{"formula": "adsorbed SF4 on the Si0.5Ge0.5(100)-2×1 surface with singly H-terminated dimers (one H per dimer atom)", "case": "coverage 0.82 per nm², reacted: split into SF3 (on Ge) and F (on Si), 1 S-F bond opened", "xc": "r2SCAN+rVV10", "remark": "not checked against measurements; one random arrangement of the alloy; other products may be lower", "reaction energy for chemisorption from the gas, with reaction at the surface (negative = exothermic) [eV]": -1.84}
{"formula": "SiCl4 on the SrO-terminated, hydroxylated tetragonal SrTiO3(001) surface (3.3 nm⁻² OH bridging two Sr atoms, 3.3 nm⁻² lattice OH)", "case": "coverage 0.83 per nm², reacted: split into SiCl3 (on O and Sr) and Cl (on Sr), 1 Si-Cl bond opened", "xc": "r2SCAN+rVV10", "remark": "not checked against measurements; the real surface's reconstruction is left out; the surface is metastable, as it has a lower form; other products may be lower", "reaction energy for chemisorption from the gas, with reaction at the surface (negative = exothermic) [eV]": -3.23}
{"formula": "ZrCl4 adsorbed on Si(100)-(2×1), with one F on each dimer atom", "case": "coverage 0.85 per nm², reacted: split into ZrFCl3 (with F from the surface, on F) and Cl (on Si), 1 Zr-Cl bond opened", "xc": "HSE06-D3//r2SCAN+rVV10", "remark": "not checked against measurements; other products may be lower", "reaction energy for chemisorption from the gas, with reaction at the surface (negative = exothermic) [eV]": -0.96}
{"formula": "atomic F adsorbed on hydroxylated α-Al2O3(0001), with 15.3 bridging OH per nm²", "case": "coverage 0.73 per nm², reacted: HF (with H from the surface, unbound)", "xc": "r2SCAN+rVV10", "remark": "not checked against measurements; other products may be lower", "reaction energy for chemisorption from the gas, with reaction at the surface (negative = exothermic) [eV]": -1.84}
{"formula": "adsorbed CF2 on alpha-cristobalite SiO2(101), 4.9 single SiOH/nm²", "case": "coverage 0.61 per nm², reacted: CHOF2 (with OH from the surface, on Si)", "xc": "HSE06-D3//r2SCAN+rVV10", "remark": "the same calculation in r2SCAN+rVV10 missed its lab check; other products may be lower", "reaction energy for chemisorption from the gas, with reaction at the surface (negative = exothermic) [eV]": -1.66}
{"formula": "SiCl4 adsorbed on InP(100)-(2×2), ending in P dimers with one H each", "case": "coverage 0.72 per nm², reacted: split into SiCl3 (on P) and Cl (on In), 1 Si-Cl bond opened", "xc": "HSE06-D3//r2SCAN+rVV10", "remark": "not checked against measurements; other products may be lower", "reaction energy for chemisorption from the gas, with reaction at the surface (negative = exothermic) [eV]": -0.99}
{"formula": "Hf(NEtMe)4 adsorbed on TiN(111), with a full layer of O in the places of the next N, and H on one O in three", "case": "coverage 0.62 per nm², reacted: HfC12H35N4 (with H3 from the surface, on O)", "xc": "rev-vdW-DF2", "remark": "not checked against measurements; an idealized termination; other products may be lower", "reaction energy for chemisorption from the gas, with reaction at the surface (negative = exothermic) [eV]": -2.71}
{"formula": "HCOOH adsorbed on AlN(0001) with NH2 on 3/4 of the top Al atoms and NH3 on the remaining 1/4", "case": "coverage 1.00 per nm², reacted: split into CHO2 (unbound) and H (on N), 1 O-H bond opened", "xc": "ωB97M-V//r2SCAN+rVV10", "remark": "not checked against measurements; the slab has an unscreened polarization field; other products may be lower", "reaction energy for chemisorption from the gas, with reaction at the surface (negative = exothermic) [eV]": -0.82}
{"formula": "Si2Cl6 adsorbed on bare bixbyite In2O3(111)", "case": "coverage 0.56 per nm², reacted: split into SiOCl3 (with O from the surface, unbound), Cl (on In) and SiCl2 (on O), 1 Si-Si and 1 Si-Cl bonds opened", "xc": "RPBE-D3//r2SCAN+rVV10", "remark": "not checked against measurements; electrons probably enter the slab's conduction band, so it's sensitive to the cell and method; other products may be lower", "reaction energy for chemisorption from the gas, with reaction at the surface (negative = exothermic) [eV]": -4.40}
{"formula": "NF3 adsorbate on the clean (0001) surface of cobalt", "case": "coverage 1.19 per nm², reacted: split into N (on Co) and 3 × F (on Co), 3 F-N bonds opened", "xc": "rev-vdW-DF2", "remark": "the same calculation in r2SCAN+rVV10 missed its lab check; other products may be lower", "reaction energy for chemisorption from the gas, with reaction at the surface (negative = exothermic) [eV]": -7.78}
{"formula": "BuPO3H2 adsorbed on amorphous HfO2 with 6.7 OH per nm²", "case": "coverage 0.42 per nm², reacted: split into C4H10PO3 (on Hf) and H (on O), 1 O-H bond opened", "xc": "HSE06-D3//r2SCAN+rVV10", "remark": "not checked against measurements; one small patch, and a learned potential made the glass; other products may be lower", "reaction energy for chemisorption from the gas, with reaction at the surface (negative = exothermic) [eV]": -2.79}
{"formula": "F atom adsorbed on H-terminated Ru(0001) (one H per fcc hollow)", "case": "coverage 0.99 per nm², reacted: HF (with H from the surface, unbound)", "xc": "vdW-DF2", "remark": "not checked against measurements; other products may be lower", "reaction energy for chemisorption from the gas, with reaction at the surface (negative = exothermic) [eV]": -3.42}
{"formula": "adsorbed SiH2I2 on a bare β-Ga2O3 (010) surface", "case": "coverage 0.73 per nm², reacted: split into SiH2 (on O) and 2 × I (on Ga), 2 I-Si bonds opened", "xc": "rev-vdW-DF2//r2SCAN+rVV10", "remark": "not checked against measurements; the surface is metastable, as it has a lower form; other products may be lower", "reaction energy for chemisorption from the gas, with reaction at the surface (negative = exothermic) [eV]": -4.56}
{"formula": "acetic acid adsorbed on hydroxylated wurtzite ZnO(0001), with 5.6 bridging OH per nm²", "case": "coverage 0.92 per nm², reacted: split into C2H3O2 (on Zn) and H (on O), 1 O-H bond opened", "xc": "RPBE-D3//r2SCAN+rVV10", "remark": "not checked against measurements; the slab has an unscreened polarization field; other products may be lower", "reaction energy for chemisorption from the gas, with reaction at the surface (negative = exothermic) [eV]": -2.04}
{"formula": "SiH3Cl adsorbed on bare W(110)", "case": "coverage 0.88 per nm², reacted: split into SiH3 (on W) and Cl (on W), 1 Si-Cl bond opened", "xc": "r2SCAN+rVV10", "remark": "this method missed its lab check; other products may be lower", "reaction energy for chemisorption from the gas, with reaction at the surface (negative = exothermic) [eV]": -3.88}
{"formula": "H2S on the clean (11-20) surface of 4H-polytype SiC", "case": "coverage 0.93 per nm², reacted: split into SH (on Si) and H (on C), 1 S-H bond opened", "xc": "rev-vdW-DF2//r2SCAN+rVV10", "remark": "the same calculation in r2SCAN+rVV10 missed its lab check; other products may be lower", "reaction energy for chemisorption from the gas, with reaction at the surface (negative = exothermic) [eV]": -2.94}